Simulation summary

formula & case & theory & remark & log10 of the Ru(0001)/HfO₂ uptake rate ratio at 150 °C & log10 of the Ru(0001)/HfO₂ uptake rate ratio at 250 °C & log10 of the Ru(0001)/HfO₂ uptake rate ratio at 350 °C \\
\hline
bare Ru(0001) vs. a-HfO₂ (6.7 OH/nm²) & initial uptake of tetrakis(tert-butoxo)hafnium after the inhibitor butanal (100 Pa; a layer with a one-molecule gap in each cell wherever it stays), precursor partial pressure 10 Pa & transition-state theory on rev-vdW-DF2//r2SCAN+rVV10 (no better than guessing on published processes) & this method missed its lab check on sticking probabilities; first steps on ideal surfaces, not a film's selectivity; one patch of a glass that a learned potential made; this approach missed its lab check on selectivity; uptake on HfO2 is rough; uptake on Ru(0001) may be too high & -8.5 & -8.7 & -8.6 \\